{"compound": "orthorhombic NaCdPO4", "space_group": "Pnma", "system": "at 300 K", "method": "r²SCAN", "lattice thermal conductivity (a) [W/(m K)]": 2.1, "lattice thermal conductivity (b) [W/(m K)]": 3.2, "lattice thermal conductivity (c) [W/(m K)]": 2.7}
{"compound": "orthorhombic CsSmCdTe3", "space_group": "Cmcm", "system": "at 300 K", "method": "r2SCAN+rVV10", "lattice thermal conductivity [W/(m K)]": 0.94, "isotopically pure lattice thermal conductivity [W/(m K)]": 0.95, "lattice thermal conductivity in 100 nm grains [W/(m K)]": 0.77, "lattice thermal diffusivity [mm²/s]": 0.87, "isochoric heat capacity [MJ/(m³ K)]": 1.08, "heat capacity weighted anharmonic linewidth percent of frequency": 2.3}
{"compound": "SrAl2Ge2O8", "space_group": "P-3", "system": "at 600 K", "method": "r²SCAN", "lattice thermal conductivity [W/(m K)]": 2.4, "isotopically pure lattice thermal conductivity [W/(m K)]": 2.4, "lattice thermal conductivity in 100 nm grains [W/(m K)]": 2.1, "lattice thermal diffusivity [mm²/s]": 0.95, "isochoric heat capacity [MJ/(m³ K)]": 2.53, "heat capacity weighted anharmonic linewidth percent of frequency": 4.4}
{"compound": "monoclinic Ni2Ge3O8", "space_group": "C2/m", "system": "at 600 K", "method": "r2SCAN+U", "lattice thermal conductivity [W/(m K)]": 8.4, "isotopically pure lattice thermal conductivity [W/(m K)]": 8.5, "lattice thermal conductivity in 100 nm grains [W/(m K)]": 5.6, "lattice thermal diffusivity [mm²/s]": 2.3, "isochoric heat capacity [MJ/(m³ K)]": 3.69, "heat capacity weighted anharmonic linewidth percent of frequency": 3.1}